Calculated properties

We ran r2SCAN meta-GGA on ScZrRuCu (#99) and found that its plasma frequency is 4.81 eV, its rms Fermi velocity is 4.72 ×10⁵ m/s, its resistivity times mean free path is 10.5 ×10⁻¹⁶ Ω m², its lowest plasma frequency is 4.62 eV, its highest plasma frequency is 5.18 eV and its resistivity times mean free path along best axis is 9.36 ×10⁻¹⁶ Ω m².